DFT results

Task: estimate the r2SCAN + spin-orbit coupling result for Mo2CoB2 (Immm) (remark: not checked against measurements).
Answer: G/A (ballistic) across (111) 0.718 ×10¹⁵ S/m² and orientation-averaged ballistic conductance per unit area 0.702 ×10¹⁵ S/m²

Task: estimate the RPBE result for orthorhombic iridium monosilicide (remark: not checked against measurements; the lattice has imaginary phonons at 295 K in one or more functionals).
Answer: G/A (ballistic) across (111) 0.587 ×10¹⁵ S/m² and orientation-averaged ballistic conductance per unit area 0.458 ×10¹⁵ S/m²

Q: What does DFT (r2SCAN) give for L10 PtCd (remark: not checked against measurements)?
A: The G/A (ballistic) across (001) is 0.765 ×10¹⁵ S/m², the G/A (ballistic) across (100) is 0.656 ×10¹⁵ S/m², the G/A (ballistic) across (110) is 0.599 ×10¹⁵ S/m², the G/A (ballistic) across (101) is 0.668 ×10¹⁵ S/m², the G/A (ballistic) across (111) is 0.640 ×10¹⁵ S/m² and the orientation-averaged ballistic conductance per unit area is 0.664 ×10¹⁵ S/m².

Q: What does LAK give for NbRhP (Pnma) (r2SCAN cell and atomic positions, with c > a > b)?
A: The G/A (ballistic) across (111) is 0.477 ×10¹⁵ S/m².

Q: What does r2SCAN + spin-orbit coupling give for CrB-type zirconium monosilicide (relaxed using the r2SCAN functional, c the shortest axis and b the longest)?
A: The G/A (ballistic) across (001) is 0.340 ×10¹⁵ S/m², the G/A (ballistic) across (100) is 0.300 ×10¹⁵ S/m², the G/A (ballistic) across (010) is 0.293 ×10¹⁵ S/m², the G/A (ballistic) across (110) is 0.305 ×10¹⁵ S/m², the G/A (ballistic) across (101) is 0.300 ×10¹⁵ S/m² and the G/A (ballistic) across (011) is 0.343 ×10¹⁵ S/m².

Task: estimate the DFT (r2SCAN) result for CrB-type ZrAl (Cmcm) (r2SCAN-optimized geometry with lattice parameters a < c < b).
Answer: G/A (ballistic) across (111) 0.699 ×10¹⁵ S/m²

Task: estimate the LAK result for YSn2 (Cmcm) (relaxed using the r2SCAN functional, c the shortest axis and b the longest).
Answer: G/A (ballistic) across (001) 0.539 ×10¹⁵ S/m², G/A (ballistic) across (100) 0.447 ×10¹⁵ S/m², G/A (ballistic) across (010) 0.374 ×10¹⁵ S/m², G/A (ballistic) across (110) 0.443 ×10¹⁵ S/m², G/A (ballistic) across (101) 0.479 ×10¹⁵ S/m² and G/A (ballistic) across (011) 0.539 ×10¹⁵ S/m²

Task: estimate the DFT-PBEsol result for ThCr2Si2-type LaPd2As2 (r2SCAN-optimized geometry).
Answer: G/A (ballistic) across (001) 0.483 ×10¹⁵ S/m², G/A (ballistic) across (100) 0.358 ×10¹⁵ S/m², G/A (ballistic) across (110) 0.370 ×10¹⁵ S/m², G/A (ballistic) across (101) 0.385 ×10¹⁵ S/m² and G/A (ballistic) across (111) 0.384 ×10¹⁵ S/m²